Formula	Symmetry	Method	Remark	Result
CoTh₂I₂	No. 12	r2SCAN+rVV10	-	theoretical E_g (with SOC) 0.00 eV
Mn₃ZnGa₂	No. 123	r2SCAN	-	d_NN(Mn–Ga) 2.67 Å; d_NN(Mn–Zn) 2.68 Å
CrIr2Pt	P4/mmm	r2SCAN	-	average Bader charge of Cr 1.16 e; average Bader charge of Ir -0.33 e; average Bader charge of Pt -0.50 e
Cs₃Rb₂I₅	No. 12	r2SCAN+rVV10	-	electron effective mass at 8° from the a axis 0.36 m₀; conduction-band effective mass normal to that direction 0.35 m₀
Zr₄GaSn	No. 124	r2SCAN	-	ρλ product along the least favorable axis 18.1 ×10⁻¹⁶ Ω m²
Mg2NiAu4	I4/mmm	r2SCAN	metallic, and in good metals electrons carry most of the heat	carrier thermal conductivity at room temperature according to the Wiedemann–Franz law 43 W/mK; Pugh's ratio B/G 2.88; longitudinal acoustic velocity 3.69 km s⁻¹; transverse sound velocity 1.80 km s⁻¹; average speed of sound 2.02 km s⁻¹; Debye temperature θ_D 233 K; minimal lattice thermal conductivity (k_min) 0.61 W/mK
HoPtGa	No. 62	r2SCAN	-	DOS(E_F) 0.48 per eV per atom
C₁₂H₈ClN₃OS	No. 2	r2SCAN+rVV10	-	electron band mass 7.20 m₀
Y2Ni2Ga	Immm	r2SCAN	-	ρλ product along the least favorable axis 27.3 ×10⁻¹⁶ Ω m²
Rb2YbI4	I4/mmm	r2SCAN+rVV10	-	in-plane electron effective mass m*_ab 0.32 m₀; effective electron mass in the c direction 13 m₀
Y₂ScCu₄Ge₂Si₂	No. 71	r2SCAN	-	volume-normalized absorption cross section of a small nanosphere in water (400–700 nm) 12 μm²/μm³; volume-normalized absorption cross section of a small nanosphere in water (700–1350 nm) 5.0 μm²/μm³
C₂₆H₂₄MnN₆O₂S₂	No. 2	r2SCAN+rVV10	-	incompressibility 15 GPa
NbRuAs	No. 189	r2SCAN	-	interband ε_2 at 3 eV 20; interband ε_2 at 5 eV 11
PuH₂I₃	No. 2	r2SCAN+rVV10	-	electron band mass 8.20 m₀
Ag₅HgSbO₆	No. 163	r2SCAN	-	4d-projected electron count per Ag site in the occupied bands 9.8; centre of gravity of the occupied Ag 4d states with respect to the Fermi energy -3.03 eV; 5d-projected electron count per Hg site in the occupied bands 9.9; centre of gravity of the occupied Hg 5d states with respect to the Fermi energy -5.45 eV; 5s-projected electron count per Sb site in the occupied bands 0.7; centre of gravity of the occupied Sb 5s states with respect to the Fermi energy -8.81 eV
Ca₆AsP₂I₃	No. 12	r2SCAN+rVV10	-	cell volume per atom 29.6 Å3/atom